When an atomically thin sheet of MoReS3Se (space group P2/m) (1 layer) is calculated with rev-vdW-DF2, the DOS near E_F (about ±0.2 eV) is 0.527 states/eV per atom.
When the (100) surface plane of Ra2MgF6 (space group I4/mmm) (8.2 Å film) is calculated with HSE12, the valence band maximum below the vacuum level is 8.98 eV.
We ran PBEsol on Ti5C4N (space group R-3m) and found that its DOS near E_F (about ±0.4 eV) is 0.224 states/eV per atom.
When Ba5SrSO5 (space group Cm) is calculated with PBEsol, the conduction-band effective mass is 0.56 m_0.
When Ge substituting for Si in Co2AlSi2 (space group P-3m1) (1 in 18) is calculated with LDA (remark: doubtful: it includes the strain energy of another functional's geometry), the substitution energy is 0.72 eV.
We ran r2SCAN+SOC on In3Se2S2 (space group C2/m) (remark: doubtful: it includes the strain energy of another functional's geometry) and found that its heat of formation is -0.68 eV/atom.
We ran HSE06 on a neutral Al_Pt center (10-fold site) in CaPt4Al6 (space group P-6m2) (66-atom cell) and found that its DOS near E_F (about ±0.4 eV) is 0.287 states/eV per atom.
When Mg3La4 (space group P2/m) is calculated with PBEsol, the DOS near E_F (about ±0.4 eV) is 1.385 states/eV per atom.
When Ti2SnS4Te2 (space group Cm) is calculated with HSE06+D3(BJ), the DOS near E_F (about ±0.4 eV) is 0.184 states/eV per atom and the E_mix (ref. Ti3S4Te2 and Sn3S4Te2, both C2/m) is 52.55 meV per atom.
We ran PET-OMAD-S (machine-learned potential) on Hf6CuTe2 (space group P-62m) and found that its heat of formation is -0.44 eV/atom.
We ran SCAN on a Sb_S center in ordered NaAlS0.5Se1.5 (space group C2) (1 in 6) (remark: doubtful: it includes the strain energy of another functional's geometry) and found that its substitution energy is 3.58 eV.
When the (100) surface plane of BaAu2InBi (space group I-4m2) (4.7 Å film) is calculated with HISS+SOC, the work function is 3.49 eV.
We ran r2SCAN+D3(BJ)-ATM on LaLuGa2O6 (space group R32) and found that its cell volume per atom is 11.2 Å³ per atom.
When a neutral Fe_Co center (site 2 of 3) in FeCo5Ni12 (space group Cmmm) (36-atom cell, from the pure elements) is calculated with HSE06 (remark: doubtful: it includes the strain energy of another functional's geometry), the defect formation enthalpy ΔH_f is 0.01 eV.
When the (110) surface plane of YCuSi3 (space group P2/m) (8.4 Å film) is calculated with PBEsol, the calculated electronic band gap is 0.00 eV.
When Ba2Mg6Si3 (space group P-62m) is calculated with LDA, the DOS near E_F (about ±0.4 eV) is 0.397 states/eV per atom.
When a neutral Si vacancy (next to 4 Ge) in Sn2Si4CGe5 (space group R3) (24-atom cell) is calculated with r2SCAN, the average outward relaxation of the first-neighbor shell around the defect is -0.409 angstrom and the largest displacement magnitude among host-lattice atoms is 0.515 angstrom.
When a Ca_Sr center in cubic STO (space group Pm-3m) (1 in 8) is calculated with HISS (remark: doubtful: the cell's symmetry or starting geometry may have kept it from a lower structure), the calculated largest eigenvalue gap in the neighborhood of the Fermi level is 4.120 eV and the calculated ε(lowest unoccupied) − ε(highest occupied) is 4.120 eV. When undoped SrTiO3 (cubic perovskite, Pm-3m) is measured, the band gap is 3.1 eV.
We ran PET-MAD-S 1.6 (machine-learned potential) on a Hf_La center (site 1 of 2) in La3TiPd12 (space group P4/mmm) (1 in 6) and found that its substitution energy is -0.02 eV.
When Sc3Pt2Sn3 (space group P31m) is calculated with r2SCAN+SOC, the DOS near E_F (about ±0.4 eV) is 0.427 states/eV per atom.
We ran PET-MAD-S 1.6 (machine-learned potential) on Cu2GaBSe2S2 (space group Ama2) and found that its K_0 is 79 GPa.
When an atomically thin sheet of TaW2S4Se2 (space group Cm) (2 layers) is calculated with SCAN+rVV10, the DOS near E_F (about ±0.2 eV) is 0.337 states/eV per atom.
We ran LDA on a neutral V_Mg center in MgTiNi4 (space group F-43m) (24-atom cell) and found that its DOS near E_F (about ±0.4 eV) is 0.881 states/eV per atom.
When the (010) surface plane of NbW4Mo2 (space group Fmm2) (8.9 Å film) is calculated with HISS (remark: doubtful: it includes the strain energy of another functional's geometry), the surface energy is 3.72 J m⁻².
When the (11-20) surface plane of ordered In0.5Ga0.5F3 (space group R-3) (12.9 Å film) is calculated with HISS, the calculated electronic band gap is 6.73 eV.
We ran PBEsol on La2Au4GaSi3 (space group P-4m2) and found that its DOS near E_F (about ±0.4 eV) is 0.363 states/eV per atom.
When a neutral V_O center (site 2 of 3) in SrIrCuO5 (space group C2/c) (32-atom cell, from the pure elements) is calculated with r2SCAN, the defect formation enthalpy ΔH_f is 1.87 eV.
We ran GAM on a Sb_Te center (site 1 of 3) in ordered W0.5Mo0.5S0.5Te1.5 (space group Cm) (1 in 12) and found that its calculated ε(lowest unoccupied) − ε(highest occupied) is 0.000 eV.
We ran PBEsol on the (10-10) surface plane of Ta6Mo (space group R-3) (10.5 Å film) and found that its DOS near E_F (about ±0.2 eV) is 1.151 states/eV per atom.
When NbRh (space group P4/mmm) is calculated with optB88-vdW, the DOS near E_F (about ±0.4 eV) is 0.853 states/eV per atom.
When a Gd_Y center (next to 1 Bi, 2 P and 3 Te) in Y6BiP2Te3 (space group P-1) (1 in 18) is calculated with PBEsol, the substitution energy is -0.05 eV.
When a Co_Cr center in InCrO2 (space group R-3m) (1 in 7) is calculated with r2SCAN (remark: doubtful: the moment doesn't fit the electron count, so bands are partly filled on this k-mesh), the calculated largest eigenvalue gap in the neighborhood of the Fermi level is 0.485 eV and the calculated ε(lowest unoccupied) − ε(highest occupied) is 0.000 eV.